Computed values

- SiFCH3 adsorbed on the Si-terminated CoSi2(111) surface: rev-vdW-DF2 shortest interfacial Si–Co bond, adsorbate Si to surface Co 2.23 Å, shortest bond between an Si atom of the adsorbate and an Si atom of the surface 2.40 Å, d(C–H) in the adsorbate 1.10 Å, d(C–Si) in the adsorbate 1.87 Å, d(Si–F) in the adsorbate 1.63 Å
- SiCH3 adsorbed on the Co(0001) surface: rev-vdW-DF2 shortest interfacial Si–Co bond, adsorbate Si to surface Co 2.23 Å, d(C–H) in the adsorbate 1.10 Å, d(C–Si) in the adsorbate 1.87 Å